Computed values

TaZrHfSe6 in R3; r2SCAN+rVV10; density of states within about 0.4 eV of the Fermi energy: 0.383 states/eV per atom
PtFeTiLi in F-43m; DFT (PBEsol); density of states within about 0.4 eV of the Fermi energy: 1.003 states/eV per atom
C54 TiSi2 in Fddd; HSE06 hybrid DFT; density of states within about 0.4 eV of the Fermi energy: 0.284 states/eV per atom
MoCrCN in P-3m1, neutral N self-interstitial, 32-atom host supercell; optB88-vdW; density of states within about 0.4 eV of the Fermi energy: 0.373 states/eV per atom
CoTiSi in P-62m; DFT-LDA (remark: doubtful: the average over energy may be far from the value at the Fermi level itself, and can even change the other way); density of states within about 0.4 eV of the Fermi energy: 0.727 states/eV per atom
NiBiF6 in R-3, Zn-for-Ni substitution, substituted fraction x = 1/4; r2SCAN meta-GGA; density of states within about 0.4 eV of the Fermi energy: 0.185 states/eV per atom
AlTiN2 in P3m1; DFT-LDA; density of states within about 0.4 eV of the Fermi energy: 0.482 states/eV per atom
Al3Ga4ZnCa2 in C222; HSE06 hybrid DFT; density of states within about 0.4 eV of the Fermi energy: 0.189 states/eV per atom
Mo3NbS7Se in Cm, neutral Mo vacancy (next to 6 S), 24-atom host supercell; GFN1-xTB (tight binding) (remark: doubtful: the cell, or its vacuum, may be too small for this result); density of states within about 0.4 eV of the Fermi energy: 0.283 states/eV per atom
Hf4S3Se3Te2 in P1, neutral Te-on-Se antisite (site 2 of 3), 24-atom cell; r2SCAN+D3(BJ); density of states within about 0.4 eV of the Fermi energy: 0.174 states/eV per atom
Pd3Rh in I4/mmm, Pt-for-Pd substitution (site 1 of 2), substituted fraction x = 1/24; HSE06 hybrid DFT; density of states within about 0.4 eV of the Fermi energy: 0.575 states/eV per atom; spin polarisation of the electronic states near the Fermi level: -69.12 %; net spin magnetic moment per cell: 23.3 μ_B; maximum atom-resolved spin moment: 1.598 μ_B
Pd9Ag2Sn in P4/mmm, In substituting for Sn, 1 in 4; WC; density of states within about 0.4 eV of the Fermi energy: 0.881 states/eV per atom
Zr3Hf3CN3 in Cm, neutral Zr-on-Hf antisite (next to 3 C and 3 N), 30-atom host supercell; r2SCAN+SOC; density of states within about 0.4 eV of the Fermi energy: 0.476 states/eV per atom
Ga4CuPt3Ca2 in P-4m2; HSE06 hybrid DFT; density of states within about 0.4 eV of the Fermi energy: 0.369 states/eV per atom
AlNi2Ti in Fm-3m; DFT (PBEsol); density of states within about 0.4 eV of the Fermi energy: 0.771 states/eV per atom
PtIr5Rh2 in C222; SCAN+rVV10; density of states within about 0.4 eV of the Fermi energy: 0.923 states/eV per atom; enthalpy of mixing ΔH_mix from the I4/mmm end members RhPt3 and RhIr3: 16.49 meV per atom
Ag2Te2O7 in Imma, Nb substituting for Te (site 2 of 2), 1 in 8; DFT (PBEsol); density of states within about 0.4 eV of the Fermi energy: 0.341 states/eV per atom
ZnAg2La in R-3m, neutral Zn-on-La antisite, 32-atom host supercell; HSE06 hybrid DFT; density of states within about 0.4 eV of the Fermi energy: 0.493 states/eV per atom
PdMg5 in P4/mmm, neutral Mg vacancy (site 2 of 3), 24-atom host supercell; r2SCAN meta-GGA; density of states within about 0.4 eV of the Fermi energy: 0.351 states/eV per atom
1T-TaS2, Zr-for-Ta substitution, 25% Zr-doped; vdW-DF2; density of states within about 0.4 eV of the Fermi energy: 0.552 states/eV per atom
CuLaO3 in Imma; MS-PBEl; density of states within about 0.4 eV of the Fermi energy: 0.243 states/eV per atom
CuPtLa2Ge4 in C2, Zr-for-La substitution (next to 4 Cu, 10 Ge and 1 Pt), substituted fraction x = 1/8; HSE06 hybrid DFT; density of states within about 0.4 eV of the Fermi energy: 0.264 states/eV per atom
Co5Si3 in P63/mcm, neutral Co vacancy (15-fold site), 32-atom cell; DFT-LDA; density of states within about 0.4 eV of the Fermi energy: 1.010 states/eV per atom; spin polarisation of the electronic states near the Fermi level: -24.33 %; net spin magnetic moment per cell: 6.896 μ_B; maximum atom-resolved spin moment: 0.589 μ_B
GaMn3N in R-3m, O-for-N substitution, substituted fraction x = 1/7; BEEF-vdW; density of states within about 0.4 eV of the Fermi energy: 0.770 states/eV per atom; spin polarisation of the electronic states near the Fermi level: -13.10 %; net spin magnetic moment per cell: 19.79 μ_B; maximum atom-resolved spin moment: 1.033 μ_B